First-principles data

Calculations on the aqueous-phase intermediate of the oxidation of Cd(OH)(H₂O)₂-SH, a CdS cluster model, at its Cd-S bond by H₂O₂ (3 further explicit waters, etchant at 1 mol/L, multistep oxidation; at this point: with the bond whole and a new group other than water on the metal) with ωB97M-V/SMD//B3LYP-D4 yield a Cd–S(leaving group) Wiberg bond index of 0.41, a net atomic charge of the cadmium centre from intrinsic atomic orbitals of 1.46 e and a partial charge on the leaving sulfur from intrinsic atomic orbital analysis of -0.81 e.